First-principles data

Formula  Space group  System  Functional  Remark  Result  observed
LaLiF4  I4_1/a  -  Boltzmann equation in the hybrid HSE06  -  share of the lattice thermal conductivity that is tunnelling between modes at 300 K by the Boltzmann equation in HSE06 11.00 %; ratio of the best direction's lattice thermal conductivity to the worst's at 300 K by the Boltzmann equation in HSE06 1.28; lattice thermal conductivity in its worst direction at 300 K by the Boltzmann equation in HSE06 3.05 W/(m K); mean width of the phonons, as a share of their frequency, at 300 K by the Boltzmann equation in HSE06 2.90 %; mean lattice thermal conductivity in HSE06 at 300 K 3.33 W/(m K)  -
BiAlCdTe  R3m  temperature: 300, mass of: Al, mass: 115.0  Boltzmann equation in r²SCAN, with Al's mass set to 115  -  mean lattice thermal conductivity at 300 K by the Boltzmann equation in r2SCAN, with one element's mass changed 6.50 W/(m K); lattice thermal conductivity in its best direction at 300 K by the Boltzmann equation in r2SCAN, with one element's mass changed 6.77 W/(m K); lattice thermal conductivity in its worst direction at 300 K by the Boltzmann equation in r2SCAN, with one element's mass changed 5.96 W/(m K); ratio of the best direction's lattice thermal conductivity to the worst's at 300 K by the Boltzmann equation in r2SCAN, with one element's mass changed 1.14; mean lattice thermal conductivity with one isotope of each element at 300 K by the Boltzmann equation in r2SCAN, with one element's mass changed 6.56 W/(m K); mean width of the phonons, as a share of their frequency, at 300 K by the Boltzmann equation in r2SCAN, with one element's mass changed 1.30 %  -
SnBa4Sb  I4mm  -  r²SCAN+rVV10, for the best-conducting or the mean polarisation  above a zero of ε1 at 0.57 eV that is too damped to count  energy of the lowest plasmon for the best-conducting or the mean polarisation 8.87 eV  -
Ca3MoO6  Cmc21  -  r²SCAN  -  magnetic moment 0.0 μB/atom  -
NdSeF  P4/nmm  -  HSE06  4f levels left out  calculated band gap 1.8 eV  -
chalcopyrite zinc tin phosphide  -  (112) surface  r²SCAN  may be polar  surface energy 1.0 J/m2  -
Ta2Os5SiB2  P4/mbm  -  r²SCAN  -  calculated band gap 0.0 eV  -
aluminum nitride  F-43m  -  r²SCAN  -  shear modulus 132 GPa; Young's modulus 328 GPa  AlN (P63mc): shear modulus = 130 GPa, Young's modulus = 320 GPa (ceramic, 170 W/m/K grade substrate)
Ti6CN2  P4_2/mnm  (103) surface  r²SCAN  -  work function 2.9 eV  -
Si2TeSe  Pm  (10-1) surface  GGA-PBEsol  -  surface energy 0.2 J/m2  -
mullite-type Fe4Bi2O9  -  -  r²SCAN+U  -  gain of a non-collinear order over the lowest collinear one 5.5 meV per magnetic atom; gain of a non-collinear order with the crystal held 6.5 meV per magnetic atom; gain of a non-coplanar order over the lowest flat or collinear one 0.0 meV per magnetic atom; gain of the lowest order found, collinear or not, over the try's own 5.5 meV per magnetic atom; net moment per magnetic atom with spins free to turn 0.00 μB; magnetisation with spins free to turn 0.00 T  -
LiBSe2  I-42d  -  r²SCAN+rVV10  -  volume 18 Å³/atom  -